Simulation summary

Q: What does SevenNet-0 (machine-learned potential) give for the U-Cu-Bi compound UCuBi2 [P4/nmm] (remark: not the ground state)?
A: The GH is 14.17 GPa, the Young's modulus (Voigt–Reuss–Hill average) is 39.70 GPa, the second-order elastic constant C11 is 88.04 GPa, the second-order elastic constant C12 is 80.79 GPa, the second-order elastic constant C13 is 50.76 GPa and the second-order elastic constant C33 is 76.53 GPa.